1. nitrogen vacancy with an added hydrogen atom near the interface of Si3N4 deposited on the polar faces of Al0.25Ga0.75N, 1.4 Å into amorphous Si3N4 from interface 2 (N face, (000-1), of Al0.25Ga0.75N): TASK (remark: one site in one model; shallow levels aren't counted; the passivant doesn't stay bonded at the defect; its depth differs with its charge) equilibrium trap charge state with the Fermi level at E_v of Al0.25Ga0.75N 2 e, most stable defect charge when the Fermi energy is at the bottom of the Al0.25Ga0.75N conduction band 0.00 e